Computed values

| compound | space group | system | functional | result |
|---|---|---|---|---|
| MgNi2Ga | P4/mmm | (110)-oriented surface, film 6.2 angstroms in thickness | r2SCAN+rVV10 | surface energy per unit area 1.53 J/m2 |
| InCr3VTe8 | R3m | - | DFT-HSE06 | largest local magnetic moment (spin contribution) 3.412 μB |